{"formula": "splitting of chemisorbed AlHI into adsorbed AlH and an iodine adatom on Al-terminated Al3Ti(110)", "xc": "harmonic transition-state theory on RPBE//rev-vdW-DF2", "log10 of the forward rate constant in s⁻¹ (200 °C)": 11.0, "log10 of the forward rate constant in s⁻¹ (300 °C)": 11.4, "log10 of the forward rate constant in s⁻¹ (400 °C)": 11.6, "log10 of the backward rate constant in s⁻¹ (300 °C, per site at unit coverages)": 12.4}
{"formula": "InN", "sg": "P63mc, No. 186", "case": "embedded four-layer slab with cubic stacking on (0001), both interfaces combined, period 57 Å", "xc": "TASK on r2SCAN geometries", "remark": "not checked against measurements", "calculated band gap narrowing [eV]": 0.191, "valence band edge relative to the perfect crystal's [eV]": 0.117, "conduction band edge relative to the perfect crystal's [eV]": -0.074}
{"formula": "diamond cubic Si", "case": "Ge_i center, spin state with total moment 0 μB for defect charge 0 and 1 μB for defect charge -1", "xc": "r2SCAN + one-dimensional multiphonon theory with HSE06 coupling", "remark": "one charge would lose its carrier to a band; such values missed their lab check badly, and real capture can be far faster", "direct multiphonon capture cross-section at 300 K (electron capture at charge 0) [cm²]": 3.2e-15}
{"formula": "AlNi", "sg": "Pm-3m, No. 221", "case": "substitutional V on the Ni sublattice at an anti-phase boundary on (112), 1/2[11-1] translation across the fault plane", "xc": "r2SCAN", "remark": "not checked against measurements", "segregation energy (on the site nearest the fault plane, negative if bound) [eV]": -0.499}